compound & symmetry & case & theory & remark & substitution energy [eV] \\
\hline
ZrSSe & P3m1 & As-on-Se substitution (site 5 of 5), on 1 of 15 sublattice sites & rVV10 & - & 1.97 \\
Ga2Se2Te & I41md & Cl substituting for Te, 1 in 8 & PET-OMAD-S (machine-learned potential) & - & -0.53 \\
Sr2LaRh4Sb3 & C222 & Ni substituting for Rh (site 1 of 3), 1 in 12 & DFT-r2SCAN & doubtful: it includes the strain energy of another functional's geometry & 0.60 \\
rock-salt indium arsenide & Fm$\bar{3}$m & Pt-on-In substitution, on 1 of 16 sublattice sites & DFT-HSE06 & doubtful & -0.96 \\
BaZrAs2O8 & P-3 & Sb substituting for As, 1 in 6 & DFT-HSE06 & doubtful: it includes the strain energy of another functional's geometry & 1.24 \\
NbRuCu & I4mm & Ti-on-Nb substitution, on 1 of 9 sublattice sites & DFT-r2SCAN & - & -0.82 \\
CuCoAs & P4/nmm & Bi-on-As substitution, on 1 of 8 sublattice sites & DFT-r2SCAN & - & 1.61 \\
A15 Cr$_{3}$Ir & - & Mo-on-Ir substitution, on 1 of 8 sublattice sites & r²SCAN+rVV10+SOC & - & 0.96 \\
MnP-type tungsten phosphide & - & Ag-on-W substitution, on 1 of 16 sublattice sites & DFT-HSE06 & - & 2.40 \\
RhPt$_{5}$ & P4/mmm & Pd-on-Pt substitution (site 3 of 3), on 1 of 45 sublattice sites & rev-vdW-DF2 & doubtful: it includes the strain energy of another functional's geometry & 0.07 \\
skutterudite iridium triphosphide & - & Pb-on-P substitution, on 1 of 24 sublattice sites & PET-OMat-S (machine-learned potential) & - & 3.14 \\
HgZnS$_{2}$ & Pna2$_{1}$ & As-on-S substitution (site 1 of 2), on 1 of 16 sublattice sites & r²SCAN+rVV10 & - & 2.27 \\
B2 VRu & Pm-3m & Co substituting for V, 1 in 16 & DFT-PBEsol & - & 0.12 \\
stannite Cu2HgSnSe4 & I-42m & Nb substituting for Sn, 1 in 4 & r²SCAN+rVV10 & doubtful: it includes the strain energy of another functional's geometry & -0.28 \\
Sr5CaO6 & C2/m & P substituting for O (site 2 of 2), 1 in 24 & vdW-DF & doubtful: it includes the strain energy of another functional's geometry & 6.88 \\
TiAlN & I$\bar{4}$m2 & Zr-on-Ti substitution, on 1 of 10 sublattice sites & DFT-r2SCAN & - & 0.12 \\
Ba$_{3}$MgAg$_{2}$ & P4/mmm & Pt-on-Ag substitution, on 1 of 8 sublattice sites & DFT-PBEsol & - & -0.91 \\
romarchite (tin monoxide) & - & Tl-on-Sn substitution, on 1 of 16 sublattice sites & r²SCAN+rVV10 & - & 0.49 \\
alpha-TiAu & - & Hf-on-Au substitution, on 1 of 16 sublattice sites & r²SCAN+SOC & doubtful: it includes the strain energy of another functional's geometry & 1.54 \\
TaWMo2Se8 & Cm & Bi substituting for Mo (site 1 of 2), 1 in 4 & rVV10 & - & 4.26 \\
ZrCuGa & P$\bar{6}$m2 & Sc-on-Zr substitution (site 1 of 2), on 1 of 12 sublattice sites & PET-OMat-S (machine-learned potential) & - & -0.07 \\
wurtzite-stannite Cu$_{2}$CdSiS$_{4}$ & - & Te-on-S substitution (site 2 of 3), on 1 of 16 sublattice sites & vdW-DF3-opt2 & doubtful: it includes the strain energy of another functional's geometry & 1.48 \\
CdIn$_{2}$O$_{4}$ (cadmium indate) & I4$_{1}$/amd & Cr-on-Cd substitution, on 1 of 4 sublattice sites & DFT-r2SCAN & doubtful: the run may have ended in a false, metastable or unconverged electronic or spin state & 0.08 \\
LiBa2ReN4 & P21/m & Tc substituting for Re, 1 in 4 & SevenNet-0+D3(BJ) (machine-learned potential) & - & 0.69 \\